Calculated properties

Crystal & Symmetry & Case & Method & Remark & Result \\
\hline
Zr$_{2}$Be$_{2}$In & P4/mbm, No. 127 & - & r²SCAN & - & shear modulus μ 89 GPa; E-modulus 213 GPa \\
NiAs-type CuSn & P63/mmc & - & r²SCAN & - & density 8.14 g/cm^3; decomposition energy (negative if stable) 10 meV per atom; cohesive energy per atom 3.54 eV atom⁻¹; DOS at the Fermi level 0.31 per eV per atom \\
CaCu3Al2 & P6/mmm & (10-10) surface & r²SCAN & - & surface energy γ 1.26 J/m2 \\
ordered Hf$_{1.5}$Zr$_{0.5}$B & R$\bar{3}$m, No. 166 & no spin & r²SCAN & - & E$_{form}$ -0.38 eV atom⁻¹ \\
HfRhSi & Pnma & dilute Ga solute & r²SCAN & - & solution energy of Ga -0.54 eV; enthalpy of solution of Ga at saturation -0.01 eV; change in crystal volume on incorporating a single gallium impurity 2.7 Å^3 \\
AgZn$_{2}$AlTe$_{4}$ & I$\bar{4}$2m, No. 121 & - & G0W0 with spin-orbit coupling & - & theoretical band-gap energy 2.12 eV \\
Sc2Ti2O7 & C2/m & (021) surface & r²SCAN+rVV10 & - & ionization potential (semilocal DFT) 7.56 eV; depth of the conduction band minimum below the vacuum level in semilocal DFT 3.35 eV \\
Ti$_{8}$Si(100) surface & C2/m, No. 12 & - & GGA-PBEsol & - & surface energy γ 2.09 J/m2 \\
Nb$_{3}$Te$_{4}$(12$\bar{3}$0) surface & P6$_{3}$/m, No. 176 & - & r²SCAN+rVV10 & - & surface energy γ 0.78 J/m2 \\
SrBi$_{2}$Te$_{4}$ & R$\bar{3}$m, No. 166 & - & HSE06+D3 & - & magnetic moment 0.00 μB/atom \\
Ru$_{5}$ZnSn$_{4}$ & P4/mmm, No. 123 & - & r²SCAN & - & shear modulus μ 79 GPa; E-modulus 208 GPa \\
ZrAsSe(011) surface & Immm, No. 71 & - & the study of adsorption in HSE06+D4 (starting from r²SCAN+rVV10's structures) & - & adsorption energy of oxygen from HSE06 with the D4 dispersion correction 0.33 eV; adsorption energy of sulfur from HSE06 with the D4 dispersion correction -0.11 eV; ΔE_O* − ΔE_S* at the HSE06-D4 level 0.44 eV \\
cubic double perovskite Ba$_{2}$YbTaO$_{6}$ & - & - & r²SCAN & the magnetic order is undecided & magnetic moment 0.10 μB/atom \\
Li4Mo3O8 & C2 & - & r²SCAN+U & - & E$_{form}$ -2.08 eV atom⁻¹ \\
Ni$_{5}$Se$_{8}$(100) surface & F$\bar{4}$3m, No. 216 & no spin & r²SCAN+rVV10 & - & surface energy γ 0.54 J/m2 \\
BaAl$_{2}$Si$_{2}$ & P$\bar{3}$m1, No. 164 & - & r²SCAN & - & density 3.39 g/cm^3; decomposition energy (negative if stable) 28 meV per atom; cohesive energy per atom 4.06 eV atom⁻¹; DOS at the Fermi level 0.11 per eV per atom \\
TlMg$_{16}$Ga$_{7}$P$_{8}$N$_{32}$ & Cm, No. 8 & - & r²SCANh & - & theoretical E$_{g}$^SOC 3.42 eV; density 4.17 g/cm^3; decomposition energy (negative if stable) 65 meV per atom \\
LuY$_{15}$Ag$_{16}$Se$_{32}$ & P1, No. 1 & - & HSE & - & volume 25.0 A^3/atom \\
Ba$_{2}$MnRuO$_{6}$ & C2/m, No. 12 & - & r²SCAN & - & highest magnetic moment on any atom 3.12 μB; magnetization 0.00 T; min(E$_{non}$-FM) − E$_{FM}$ -60 meV per magnetic atom \\
Cu$_{9}$Ag & Pmmm, No. 47 & - & r²SCAN & - & shear modulus μ 49 GPa; E-modulus 134 GPa \\
Cr$_{2}$GaC MAX phase(10$\bar{1}$0) surface & - & - & GGA-PBEsol & - & surface energy γ 2.00 J/m2 \\
La$_{2}$TiPd$_{9}$ & P4/mmm, No. 123 & - & r²SCAN & - & volume 17.2 A^3/atom \\
Zr$_{4}$Co$_{7}$Ga$_{6}$ & Im$\bar{3}$m, No. 229 & - & r²SCAN & - & highest magnetic moment on any atom 1.49 μB; magnetization 0.00 T; abs((N_↑ − N_↓)/(N_↑ + N_↓)) at E$_{F}$ 0.00 % \\
LuMoO$_{4}$ & P$\bar{1}$, No. 2 & - & HSE & - & E$_{form}$ -2.64 eV atom⁻¹ \\
β-SiB$_{3}$ & - & palladium substituting for boron & the study of a defect (r²SCAN, against HSE06's band edges) & - & E$_{form}$ (mid-gap Fermi level, growth conditions favoring the defect) 3.83 eV \\
LiSc$_{3}$Pt$_{4}$(110) surface & Im$\bar{3}$m, No. 229 & - & r²SCAN+rVV10 & - & surface energy γ 1.45 J/m2 \\
ZrPt$_{5}$Ga & P4/mmm, No. 123 & - & r²SCAN & - & E$_{form}$ -0.91 eV atom⁻¹ \\
Y$_{3}$N$_{2}$ & R$\bar{3}$m, No. 166 & - & r²SCAN+rVV10 & - & surface energy for the energetically favored orientation and termination 1.17 J/m2; Φ (lowest-energy face, lowest-energy termination) 3.62 eV \\
BiSbO$_{4}$ & Pnna, No. 52 & - & HSE & - & theoretical band-gap energy 4.26 eV \\
Ca16FeSi7O32 & P1 & - & r²SCAN0 & the magnetic order is undecided & magnetic moment 0.07 μB/atom \\
Ti$_{4}$TaO$_{8}$ & C2/m, No. 12 & - & r²SCAN+U+rVV10 & - & incompressibility 92 GPa \\
Ba$_{2}$AuScO$_{4}$ & P4/mmm, No. 123 & - & G0W0 from r²SCAN (with r²SCAN's spin-orbit coupling added) & - & theoretical E$_{g}$^dir (G0W0+SOC) 3.49 eV; theoretical minimum direct gap minus fundamental gap from G0W0 with spin-orbit coupling 0.16 eV \\